PBEsol+D3(BJ) gives H4SnNBr3 (R3) (remark: doubtful: it relaxed to a cell whose proportions differ from the given one's by over 8%) a directionally averaged hole effective mass (harmonic mean) of 0.196 m0.
LDA predicts that tetragonal ordered ZrVSi0.5Ge0.5 (I4mm, no. 107) has a N(E) within ~0.2 eV of E_F of 0.599 states/eV per atom.
PET-OMAD-S (machine-learned potential) gives Mg3Zn4Si2 (P-62m) a bulk elastic modulus of 72 GPa.
PBEsol predicts that cubic Ru2CoSi (F-43m, no. 216) has a net magnetization of 0.57 μB/atom.
PBEsol predicts that tetragonal Ti5Ni4Al (P4/mmm, no. 123) has a lowest optical-branch frequency at the BZ center (negative for an imaginary mode) of 57.36 cm-1.
PBEsol predicts that tetragonal PbGe4SiN8 (I-4, no. 82) has a c33 of 237.4 GPa, a c44 of 106.6 GPa, a ν_H of 0.307, a speed of sound (longitudinal, polycrystalline) of 6.576 km/s, a transverse sound velocity v_t of the polycrystalline aggregate of 3.467 km/s and a Debye temperature from elastic wave velocities of 505.9 K.
SevenNet-0 (machine-learned potential) gives Si4NbC3N2 (R-3m) (remark: without LO-TO splitting) a top zone-centre optical mode of 965 cm-1.
r2SCAN predicts that orthorhombic Pb3SSeTe (Imm2, no. 44) has a volume per atom of 30.3 Å^3/atom.